Task: estimate the DFT (r2SCAN) result for KZnCO$_{3}$F (space group P$\bar{6}$c2, #188).
Answer: max. EO coefficient r$_{ij}$ 0.98 pm/V, largest EO figure of merit n³r 4.11 pm/V and max. EO figure of merit n³r/ε$_{r}$ (ε$_{r}$ parallel to the field) 0.64 pm/V